Calculated properties

crystal; system; theory; remark; electronic adsorption energy ΔE_ads, exothermic negative [eV]
BuOH adsorbed on amorphous SiO2 with 4.1 F per nm²; adsorbed without dissociation, 0.69/nm²; ωB97M-V//r2SCAN+rVV10; "not checked against measurements; one small patch, and a learned potential made the glass; the surface is metastable, as it has a lower form"; -0.72